{"compound": "Hf3NbC4", "space_group": "Cmmm", "system": "neutral Hf vacancy (site 1 of 2), 32-atom cell, from the pure elements", "method": "r2SCAN+SOC", "remark": "doubtful: it includes the strain energy of another functional's geometry", "defect formation energy [eV]": 7.70}
{"compound": "Zn₂Sn₃MgO₆", "space_group": "Pmm2, No. 25", "system": "neutral Mgᵢ center, 24-atom cell, from the pure elements", "method": "rev-vdW-DF2", "defect formation energy [eV]": -0.53}
{"compound": "RePuB₂", "space_group": "Pnma, No. 62", "system": "neutral V_B center, 32-atom cell, from the pure elements", "method": "SevenNet-0 (machine-learned potential)", "defect formation energy [eV]": 1.44}
{"compound": "AlGa₂PSb₂", "space_group": "I4̄m2, No. 119", "system": "neutral Sb_Ga center, 30-atom cell, from the pure elements", "method": "HSE06 hybrid DFT", "remark": "doubtful: it includes the strain energy of another functional's geometry", "defect formation energy [eV]": 1.76}
{"compound": "Ta₅HfC₅", "space_group": "C2/m, No. 12", "system": "neutral Nᵢ center, 33-atom cell, from the pure elements", "method": "HSE06 hybrid DFT", "remark": "doubtful: it includes the strain energy of another functional's geometry", "defect formation energy [eV]": -1.41}
{"compound": "body-centered cubic strontium", "system": "neutral Hᵢ center, 32-atom cell, from the pure elements", "method": "r2SCAN meta-GGA", "defect formation energy [eV]": -0.81}
{"compound": "ordered Mg₀.₁₂₅Zn₀.₈₇₅O", "space_group": "Cm, No. 8", "system": "neutral V_Zn center (site 1 of 7), 32-atom cell, from the pure elements", "method": "r2SCAN+rVV10", "remark": "doubtful: it includes the strain energy of another functional's geometry", "defect formation energy [eV]": 6.20}
{"compound": "RbKSn2Bi2", "space_group": "P3m1", "system": "neutral Sn vacancy (site 1 of 2), 24-atom cell, from the pure elements", "method": "r2SCAN meta-GGA", "remark": "doubtful", "defect formation energy [eV]": 1.38}